Simulation summary

With r2SCAN, we obtain for the (07-72) facet of MgTi6Ru7 (R-3) a surface energy of 2.8 J/m².

With r2SCAN, we obtain for the (001) facet of TaWAu (P4/mmm) a surface energy of 1.7 J/m².

Calculations on the (13-1) facet of Nb6O (C2/m) with r2SCAN yield a surface energy of 2.4 J/m².

With r2SCAN, we obtain for the (211) facet of HgZn4S5 (I-4) (remark: may be polar) a surface energy of 0.7 J/m².

Calculations on the (211) facet of A15 Nb3Sb with r2SCAN yield a surface energy of 2.1 J/m².

Calculations on the (10-11) facet of WC-type NbN with PBEsol yield a surface energy of 3.1 J/m².

With r2SCAN, we obtain for the (101) facet of Ga12Sn5SiO30 (Amm2) a surface energy of 1.0 J/m².

Calculations on the (511) facet of Ni4AgBi5 (Cmcm) (no spin) with r2SCAN+rVV10 yield a surface energy of 0.7 J/m².

With r2SCAN+rVV10, we obtain for the (001) facet of KNbTe2 (P21/m) a surface energy of 0.5 J/m².

Calculations on the (11-3) surface of NiCoO2 (C2/m) with r2SCAN yield a surface energy of 1.5 J/m².

Calculations on the (0001) surface of SnV2I6 (P-31m) with r2SCAN+rVV10 yield a surface energy of 0.2 J/m².

Calculations on the (001) facet of Rb3Nb8O12 (P4mm) with r2SCAN yield a surface energy of 0.1 J/m².

With r2SCAN, we obtain for the (101) facet of Cu2TiO3 (P4/mmm) (remark: may be polar) a surface energy of 0.7 J/m².

With r2SCAN, we obtain for the (331) facet of Al4HfCSe6 (F-43m) (remark: perhaps lowered by a distortion) a surface energy of 0.7 J/m².

With r2SCAN+rVV10, we obtain for the (001) facet of Pt3Rh6Se16 (P2/m) (another cut) a surface energy of 0.5 J/m².

With r2SCAN, we obtain for the (110) facet of Ba9Sn4O17 (I-4) a surface energy of 0.7 J/m².

Calculations on the (0001) surface of ZnSi(BO3)2 (R-3) with r2SCAN yield a surface energy of 1.0 J/m².

Calculations on the (103) facet of AgCdBeAlS4 (I-4) with r2SCAN+rVV10 yield a surface energy of 0.8 J/m².

With r2SCAN+rVV10, we obtain for the (010) facet of PbCdBr4 (P2/c) a surface energy of 0.3 J/m².

With r2SCAN, we obtain for the (001) facet of Fe2RhPt2Al (P2/m) a surface energy of 1.6 J/m².

With r2SCAN, we obtain for the (210) surface of BaCdH4 (Pnma) a surface energy of 0.3 J/m².

Calculations on the (100) surface of NaLi3TiTeSe3 (P212121) with r2SCAN+rVV10 yield a surface energy of 0.3 J/m².

Calculations on the (112) facet of BaCuGa (I41md) with r2SCAN yield a surface energy of 0.6 J/m².

Calculations on the (11-2) facet of Sr5Au2O7 (C2/m) with r2SCAN yield a surface energy of 0.4 J/m².